Calculated properties

Formula & Space group & Case & Functional & Remark & Result \\
\hline
D1a WNi$_4$ & - & - & TM & - & density of states within about 0.2 eV of the Fermi energy 0.931 states/eV per atom \\
TaMo$_4$ intermetallic & I4/m, no. 87 & +1.2% biaxial strain parallel to (001) & r2SCAN+SOC & - & density of states within about 0.2 eV of the Fermi energy 0.453 states/eV per atom; strain-induced change in total energy 7.253 meV atom⁻¹; average in-plane stress (σ$_{xx}$ + σ$_{yy}$)/2 (tensile > 0) 5.945 GPa \\
V$_2$Al intermetallic & I4/mmm, no. 139 & - & PBEsol & - & density of states within about 0.2 eV of the Fermi energy 0.899 states/eV per atom; average electron speed at the Fermi level 2.880 10⁵ m/s; VRH shear modulus G 97.50 GPa; Young's modulus (Voigt–Reuss–Hill average) 243.0 GPa; C$_{11}$ 253.9 GPa; C$_{12}$ 138.7 GPa \\
CdI2-type HfTe$_2$ & - & - & HSE06+D3(BJ) & - & density of states within about 0.2 eV of the Fermi energy 0.173 states/eV per atom; average electron speed at the Fermi level 4.543 10⁵ m/s \\
LaSc$_2$In$_3$ intermetallic & P4/mmm, no. 123 & - & LDA & - & density of states within about 0.2 eV of the Fermi energy 0.678 states/eV per atom \\
ordered ZrS$_{0.5}$SeTe$_{0.5}$ & P3m1, no. 156 & - & OFR2 & - & density of states within about 0.2 eV of the Fermi energy 0.210 states/eV per atom \\
barium copper arsenide BaCu$_4$As$_2$ & Cmmm, no. 65 & under 20 GPa & r2SCAN+SOC & - & density of states within about 0.2 eV of the Fermi energy 0.327 states/eV per atom \\
ordered Ba$_{0.5}$Sr$_{0.5}$PtAs & P$\bar{3}$m1, no. 164 & - & HSE06 & - & density of states within about 0.2 eV of the Fermi energy 0.611 states/eV per atom \\
MnPt$_3$Ga$_2$ intermetallic & P$\bar{3}$m1, no. 164 & - & HSE12 & not the ground state & density of states within about 0.2 eV of the Fermi energy 0.272 states/eV per atom; spin polarization around the Fermi energy -1.00 %; highest spin magnetic moment among all atomic sites 4.493 Bohr magnetons \\
TiTa2Mn & P4/mmm & - & PBEsol & - & density of states within about 0.2 eV of the Fermi energy 1.013 states/eV per atom; average electron speed at the Fermi level 3.972 10⁵ m/s; VRH shear modulus G 78.75 GPa; Young's modulus (Voigt–Reuss–Hill average) 208.4 GPa; C$_{11}$ 358.0 GPa; C$_{12}$ 118.5 GPa \\
strontium silver tin silicide SrAg$_2$SnSi & I4mm, no. 107 & cell parameters taken from SrMg$_2$SnSi & HSE06 & doubtful & density of states within about 0.2 eV of the Fermi energy 0.313 states/eV per atom \\
ordered Ta$_{0.5}$Nb$_{0.5}$Sb & Pmm2, no. 25 & - & PBEsol & - & density of states within about 0.2 eV of the Fermi energy 0.241 states/eV per atom; VRH shear modulus G 64.93 GPa; Young's modulus (Voigt–Reuss–Hill average) 169.3 GPa; Poisson's ratio from the Hill-averaged bulk and shear moduli 0.304; longitudinal sound velocity v$_l$ (polycrystalline) 4.711 km/s; transverse acoustic velocity v$_T$ in polycrystalline form 2.500 km/s \\